Calculated properties

According to GGA-PBEsol, CaMg2WO6 [R3] has a conduction-band effective mass of 2.52 m_e.